First-principles data

[r²SCAN] LaAlWO6 (P312): m_n* parallel to the (001) plane = 1.2 mₑ, m_e* along c = 2.1 mₑ